First-principles data

At the DFT-r2SCAN level, a (100) slab of Ta2B (ditantalum boride) (I4/mcm, no. 140) (top layer half a layer of B, then Ta) shows a shift of the outer B atoms toward the vacuum, relative to the slab midplane of -0.36 Å.
According to DFT-r2SCAN, GdFeO3-type BiRhO3(010) surface (top layer half a layer of BiO, then O) has a shift of the outer Bi atoms toward the vacuum, relative to the slab midplane of -0.28 Å and a shift of the outer O atoms toward the vacuum, relative to the slab midplane of -0.09 Å.
At the DFT-r2SCAN level, TbAl4(001) surface (Imma, no. 74) (top layer 2 Al, then TbAl) shows a shift of the outer Al atoms toward the vacuum, relative to the slab midplane of -0.01 Å.
According to r2SCAN+rVV10, SiAsTe3(10-17) surface (R-3, no. 148) (top layer Te, then Te (out of SiTe), Si (out of SiTe), As, Te and Te) has a shift of the outer Te atoms toward the vacuum, relative to the slab midplane of 0.00 Å.
According to DFT-r2SCAN, GdNiIn2(010) surface (Cmcm, no. 63) (top layer Gd, then 2 In) has a shift of the outer Gd atoms toward the vacuum, relative to the slab midplane of -0.29 Å.
At the DFT-r2SCAN level, Mg2B(10-11) surface (P-3m1, no. 164) (top layer Mg, then Mg and B) shows a shift of the outer Mg atoms toward the vacuum, relative to the slab midplane of 0.37 Å.
According to DFT-r2SCAN, the (101) surface of Sc2CoAl4Ge2 (I4/mmm) (ending in Al over Ge) has a shift of the outer Al atoms toward the vacuum, relative to the slab midplane of -0.10 Å.
According to DFT-r2SCAN, Li2Cu2TeO6(001) surface (C2/m, no. 12) (top layer half a layer of Li, then 2 O, pattern: 1 of 2 that end so) has a shift of the outer Li atoms toward the vacuum, relative to the slab midplane of -0.39 Å.
At the r2SCAN+U level, NbMoO4(010) surface (Cmmm, no. 65) (top layer O, then NbMoO2) shows a shift of the outer O atoms toward the vacuum, relative to the slab midplane of -0.04 Å.
At the DFT-r2SCAN level, LiAuS(010) surface (Fddd, no. 70) (top layer S, then half a layer of Li and 2 Au) shows a shift of the outer S atoms toward the vacuum, relative to the slab midplane of -0.02 Å.
According to DFT-r2SCAN, a (110) slab of NH4BePO4 (beryllium ammonium phosphate) (Pna2_1, no. 33) (top layer half a layer of O, then 2 H) has a shift of the outer O atoms toward the vacuum, relative to the slab midplane of -0.11 Å.
According to DFT-r2SCAN, apatite-type Sr10(PO4)6S(01-11) surface (top layer O, then Sr and O) has a shift of the outer O atoms toward the vacuum, relative to the slab midplane of -0.07 Å.